Calculated properties

Crystal  System  Functional  Remark  Result
InGaZnO4 (amorphous, bare surface)  C atom (bonded to H and 2 C; one of 5 alike) of intact adsorbed aniline, coverage 0.86 per nm²  r2SCAN ΔSCF on r2SCAN+rVV10 geometries  not checked against measurements; one small patch, and a learned potential made the glass  core-level C 1s binding-energy shift (relative to C bonded to H and 2 C in gaseous aniline, 1.39 and 1.40 Å from its heavy neighbours) 0.96 eV; initial-state part of the C 1s shift (relative to C bonded to H and 2 C in gaseous aniline, 1.39 and 1.40 Å from its heavy neighbours) 2.00 eV; final-state (screening) part of the C 1s shift (relative to C bonded to H and 2 C in gaseous aniline, 1.39 and 1.40 Å from its heavy neighbours) -1.04 eV
non-crystalline SiO2 with 4.1 surface OH groups per square nanometer  reaction [C4H12NSi]* + Mo(C6H6)2 → [C4H12NSi]Mo(C6H6)* + C6H6 at a full inhibitor layer of bis(dimethylamino)dimethylsilane (bound by SiMe2(NMe2)2 + H* → SiC4H12N* + C2H7N; 2.1 per nm²), 1.45 nm² cell, gas at 10 Pa  transition-state theory on rev-vdW-DF2//r2SCAN+rVV10  not checked against measurements; a structure isn't fully relaxed; from a constrained structure, not a true saddle; one patch of a glass that a learned potential made; the slab has a lower form; with estimated vibrations  log10 of the net rate per site in s⁻¹ at 150 °C, for this reaction in the absence of competing ones -20.0; log10 of the net rate per site in s⁻¹ at 250 °C, for this reaction in the absence of competing ones -15.6; log10 of the net rate per site in s⁻¹ at 350 °C, for this reaction in the absence of competing ones -12.6